LAK on r²SCAN geometries run on low-density a-InGaZnO₄ model with ρ = 5.53 g·cm⁻³, In atom (bonded to 6 O; to 5 O without the defect; 2.68 Å from the defect) at interstitial H (charge +1; as a hydroxyl; nearest metals In at 2.6 Å, In at 2.6 Å, In at 2.7 Å, Ga at 2.8 Å and Ga at 2.8 Å) (remark: such values missed their lab check, which had only other elements; a learned potential made the glass; includes a lasting rearrangement of the glass) finished: quadrupole coupling C_Q of ¹¹⁵In = -236 MHz